First-principles data

DFT-r2SCAN predicts that ordered NbReS3.5Te0.5 (No. 6) (remark: doubtful: it includes the strain energy of another functional's geometry) has a formation energy per atom of -0.88 eV atom⁻¹.

revTPSS predicts that PbHgS2 (No. 166) (under 1.5 GPa) has a calculated electronic band gap of 0.17 eV.